[isotropic Eliashberg theory in r²SCAN] Ti3TaS4 (P-6m2, no. 187): r2SCAN superconducting transition temperature from isotropic Eliashberg theory = 0.0 K
[isotropic Eliashberg theory in r²SCAN] NiBe3Al2 (P63/mmc): r2SCAN superconducting transition temperature from isotropic Eliashberg theory = 0.0 K
[isotropic Eliashberg theory in r²SCAN] Pd3Bi5Te (P3m1, no. 156): r2SCAN superconducting transition temperature from isotropic Eliashberg theory = 0.4 K
[isotropic Eliashberg theory in r²SCAN] Sc3SiB5 (R32): r2SCAN superconducting transition temperature from isotropic Eliashberg theory = 0.0 K